First-principles data

Task: estimate the band alignment (HSE06, as a correction to r²SCAN) result for the (010) surface of double perovskite La2MgHfO6 (against: GaAs) (remark: about 1.1 eV less on a face of like energy).
Answer: barrier for holes from GaAs by HSE06 1.70 eV and limiting barrier from GaAs by HSE06 at the most stable face 1.70 eV

Task: estimate the band alignment (HSE06, as a correction to r²SCAN) result for the (010) surface of orthorhombic YAlO3 (Pbcm, orthorhombic) (against: GaAs) (remark: about 0.7 eV less on a face of like energy).
Answer: barrier for holes from GaAs by HSE06 2.58 eV and limiting barrier from GaAs by HSE06 at the most stable face 2.58 eV